Q: What does r2SCAN give for cubic Ce3PbB in Pm-3m?
A: The compression modulus is 26 GPa.

Task: estimate the r2SCAN result for tetragonal HfPt2 in I4/mmm.
Answer: compression modulus 209 GPa